{"formula": "Si(100)-(2×1), with one OH and one H on each dimer, and every OH on the same side of the row", "case": "C atom (in CH2O2; bonded to H and 2 O, and to Si of the surface) of reacted HCOOH (inserted into a surface Si-Si bond), coverage 0.85 per nm²", "xc": "r2SCAN+rVV10", "remark": "other products may be lower", "C–H bond length [Å]": 1.10, "C–O bond length [Å]": 1.41, "C–Si(surf) bond length [Å]": 1.94, "height z (z = 0 at the top heavy atom of the adsorbate-free surface) [Å]": -0.1}
{"formula": "cyclo[CH(SiCl₃)CHCHCHCH]/δ-Ni₂Si(100), Ni-terminated (axes b < a < c)", "xc": "rev-vdW-DF2", "shortest C–Ni bond length between adsorbate and surface [Å]": 2.08, "Cl-Si bond length of the adsorbed species [Å]": 2.05, "Si-C bond length of the adsorbed species [Å]": 1.88, "length of the longest C-C bond within the adsorbed species [Å]": 1.52}
{"formula": "bare Mo(110) surface", "case": "ordered monolayer of the carboxylic acid C13H10O2 (R-COOH → RCOO* + ½ H2, R = biphenyl-4-yl), 3.58 molecules per nm², 1 per cell", "xc": "BEEF-vdW on rev-vdW-DF2 geometries", "remark": "not checked against measurements", "substrate workfunction (WF) before SAM deposition [eV]": 4.79}
{"formula": "surface reaction PF₂_ads → PF_ads + F_ads on NiSi(010) terminated by both Ni and Si atoms (axis convention b < a < c)", "xc": "harmonic transition-state theory on optB88-vdW//rev-vdW-DF2", "remark": "the same calculation in rev-vdW-DF2 missed its lab check on barriers", "200 °C forward rate constant, log10(k/s⁻¹)": 10.6, "300 °C forward rate constant, log10(k/s⁻¹)": 11.0, "400 °C forward rate constant, log10(k/s⁻¹)": 11.2, "log10(k_rev/s⁻¹) at 300 °C, per site at unit coverages": -0.5}
{"formula": "polar orthorhombic (Pca21) Hf0.5Zr0.5O2 with Ce on 18.8% of the cation sites", "case": "stress-free, one quasi-random Hf13Zr13Ce6O64 cell, uniform polarization reversal through the tetragonal structure", "xc": "DFT-PBEsol", "remark": "not checked against measurements", "transition-state energy for polarization switching, relative to the initial polar state [meV per formula unit]": 19.5, "ΔE(reversed − initial), same dopant site occupancy [meV per formula unit]": 2.2, "spontaneous polarisation along c, taken as half the switched charge [μC/cm2]": 44.1}
{"formula": "clean W(110) surface", "case": "reaction MoOCl4 → MoOCl3* + Cl* at a full inhibitor layer of trimethoxy(propyl)silane (bound by Si(nPr)(OMe)3 → SiC5H13O2* + CH2O* + ½ H2; 2.0 per nm²), less one molecule per cell,, 1.48 nm² cell", "xc": "r2SCAN+rVV10", "remark": "an unconfirmed saddle; other bonds change too; the reference layer relaxed to a lower form", "transition-state Mo–Cl distance (reacting atoms) [Å]": 2.81, "transition-state Mo–W distance (reacting atoms) [Å]": 2.69, "transition-state Cl–W distance (reacting atoms) [Å]": 2.75}
{"formula": "amorphous 2:1:3 indium-gallium-zinc oxide", "case": "O atom (neighbours Zn at 2.03 Å (which has 4 O), In at 2.08 Å (4 O), In at 2.25 Å (4 O), In at 2.31 Å (6 O); 2.71 Å from the defect) at an O vacancy (charge +1; the missing O was bonded to 2 In, 1 Ga and 1 Zn; nearest metals In at 1.9 Å, Zn at 2.2 Å, Ga at 2.3 Å, In at 2.8 Å and Zn at 3.7 Å)", "xc": "DFT-r2SCAN", "remark": "a learned potential made the glass; this form is never the stable one in HSE06", "site-projected s spin magnetisation (PAW sphere) [electrons]": 0.007, "p-electron spin moment of the atom within its PAW sphere [electrons]": 0.059}
{"formula": "Al₂O₃ on In₀.₅Ga₀.₅As(001) with As termination", "case": "Ga atom (bonded to 4 As at 2.49 to 2.83 Å; 2.5 Å from the defect's centre; 2.5 Å into the In0.5Ga0.5As from the interface) at an As dangling bond (backed by one As, one Ga and one In) (charge -1; 1.0 Å into the In0.5Ga0.5As from the interface) in a stack", "xc": "HSE06 ΔSCF", "remark": "atoms' shifts narrowly missed their lab check; one small model of the interface; the alloy is an ordered stand-in", "Ga 2p core-level shift relative to the same atom in the defect-free structure [eV]": -0.46}
{"formula": "GaP", "sg": "F-43m", "case": "interstitial H at the antiphase boundary on (110), after sliding sideways from the ideal structure, charge +1, relative to its lowest site in the bulk", "xc": "HSE06 on r2SCAN geometries (VASP)", "remark": "not checked against measurements", "E_site at d = 0.0 Å from the fault center (next to 2 Ga) [eV]": -0.719}
{"formula": "hydroxylated h-La₂O₃(0001) slab carrying 10.0 OH groups per nm²", "case": "band of the bend of OH bonded to two La (mixed with the bend of OH bonded to three La; the lower in wavenumber of 2 such; one mode per cell), 1.2 nm² cell", "xc": "r2SCAN+rVV10", "remark": "such values missed their lab check in r2SCAN+rVV10; one of several forms of this termination", "harmonic wavenumber [1/cm]": 456, "vibrational wavenumber in the harmonic approximation with hydrogen exchanged for deuterium [1/cm]": 360}
{"formula": "GaN (wurtzite), Ca content 8.33% and Zr content 8.33% of cation sites", "case": "(0001) film at -2% biaxial strain, one quasi-random Ga40Ca4Zr4N48 cell, single domain", "xc": "r2SCAN+rVV10", "clamped-ion piezoelectric stress constant e33 [C/m2]": -0.94, "relaxed-ion minus clamped-ion piezoelectric constant e33 [C/m2]": 1.69, "frozen-ion elastic constant C33 [GPa]": 428}
{"formula": "clean RuAl(110) surface", "case": "surface Ru atom (bonded to 6 Al and 4 Ru, and to N of the adsorbate; 0.2 Å above the adsorbate-free surface's top heavy atom) beside intact adsorbed NMe3, coverage 1.00 per nm²", "xc": "r2SCAN+rVV10", "min. Ru-Al bond distance [Å]": 2.58, "largest bond length d(Ru–Al) [Å]": 2.70, "smallest bond length d(Ru–Ru) [Å]": 3.00, "maximum Ru–Ru bond length [Å]": 3.11, "bond length between surface Ru and adsorbate N [Å]": 2.34}
{"formula": "monoclinic HfO₂", "sg": "P2₁/c, #14", "case": "Si substitutional on Hf next to the O vacancy (Si_Hf–V_O), charge 0, on the O site with 3 Hf at 2.04 to 2.14 Å, atom: Si with 3 O at 1.70 to 1.82 Å, part of the defect", "xc": "r2SCAN ΔSCF", "remark": "such values missed their lab check; the frozen core may make Si's shifts 10 to 20% too large", "Si 2p XPS chemical shift vs. Si on the Hf site (q = 0) [eV]": -1.86, "initial-state contribution to the Si 2p core-level shift relative to substitutional Si on the Hf site in charge state 0 [eV]": -1.21, "final-state component of the Si 2p CLS (vs. Si_Hf with q = 0) [eV]": -0.65}
{"formula": "180° DW on (010) in o-Zr₀.₉₈₆Si₀.₀₁₄O₂ (Pca21)", "case": "with the tetragonal pattern kept and the polar layers in register, one random arrangement of 216 sites", "xc": "LDA on r2SCAN+rVV10 geometries", "remark": "not checked against measurements; a lower form on the path isn't counted", "wall energy [mJ/m²]": 245}
{"formula": "MgCu2-type Al₂Ca", "case": "r2SCAN structure", "xc": "DFT-HSE06", "product of bulk resistivity and electron mean free path, ρ₀λ, for constant mean free path [×10⁻¹⁶ Ω m²]": 11.5}
{"formula": "gas-phase dissociative electron attachment e⁻ + GeCl4(PMe3) → GeCl3(PMe3) + Cl⁻", "xc": "PBE0-D3(BJ)//ωB97X-D3(BJ)", "remark": "not checked against measurements", "thermochemical threshold at 0 K [eV]": -0.37}